{"compound": "bare Ru(0001) versus amorphous SiO2 with 4.1 OH per nm²", "system": "initial uptake of MoCl5 after the inhibitor butanal (100 Pa; a full layer wherever it stays), precursor at 10 Pa", "method": "transition-state theory on rev-vdW-DF2//r²SCAN+rVV10 (no better than guessing on published processes)", "remark": "this method missed its lab check on sticking probabilities; first steps on ideal surfaces, not a film's selectivity; one patch of a glass that a learned potential made; the limits are for a further step that takes 1 s or no time; the slab has a lower form; this approach missed its lab check on selectivity; uptake on Ru(0001) is rough; uptake on SiO2 may be too low", "lower limit of log10 of the uptake rate on Ru(0001) over that on SiO2 (550 °C)": 0.9, "upper limit of log10 of the uptake rate on Ru(0001) over that on SiO2 (550 °C)": 2.6}
{"compound": "reaction Al(iPr-amd)Cl* → AlCl* + iPr-amd* on Al/Ni-terminated NiAl(110)", "system": "iPr-amd: N,N'-diisopropylacetamidinate", "method": "r²SCAN+rVV10//rev-vdW-DF2", "remark": "this method puts whole depositions too far uphill", "reaction energy (each species adsorbed separately) [eV]": 0.60}
{"compound": "elementary step RuO(CH3)F3* + H* → RuOF3* + CH4* on Ru(0001)", "method": "rev-vdW-DF2", "remark": "this method puts whole depositions too far uphill", "reaction energy (each species adsorbed separately) [eV]": 0.03}
{"compound": "free pair of neutral silicon and tungsten atoms", "system": "head-on approach along the lowest potential curve found, at the stated c.m. energy", "method": "scalar-relativistic Hartree-Fock", "remark": "not checked against measurements", "distance of closest approach (at 300 eV) [Å]": 0.800, "distance of closest approach (at 1000 eV) [Å]": 0.563, "distance of closest approach (at 3000 eV) [Å]": 0.3937}
{"compound": "Al(N(CH3)2)2(Me-amd) adsorbed on Al/Ir-terminated IrAl(110)", "system": "Me-amd: N,N'-dimethylacetamidinate", "method": "rev-vdW-DF2", "remark": "this method missed its lab check", "adsorption energy (negative if bound) [eV]": -2.84, "formation energy (against Al(s), CH4(g), NH3(g) and H2(g)) [eV]": 3.87}
{"compound": "[Ta(C2O4)(OH)3(H2O)](aq)", "system": "octahedral, singlet, ligand bound by 2 carboxyl O; ligand, in any protonation state: oxalate", "method": "ωB97M-V/SMD//B3LYP-D4 with 12 explicit outer waters", "total intrinsic atomic orbital charge on the outer waters [e]": 0.17}
{"compound": "rutile titanium dioxide", "space_group": "P42/mnm", "system": "substitutional nickel impurity at the titanium site (NiTi)", "method": "r²SCAN with HSE06 band edges", "remark": "such peaks were too low in GaN; this method missed its lab check on levels", "emission peak if radiative (electron capture at charge -1) [eV]": 1.15}
{"compound": "amorphous Al2O3 with 7.2 OH groups/nm²", "system": "intact adsorbed SiMe3F, adsorbed at a surface density of 0.90 × 10¹⁴ per cm²", "method": "r²SCAN on r²SCAN+rVV10 geometries", "remark": "one small patch, and a learned potential made the glass; the surface is metastable, as it has a lower form", "shift of the vacuum level by the adsorbate (relative to the adsorbate-free surface) [eV]": -0.72}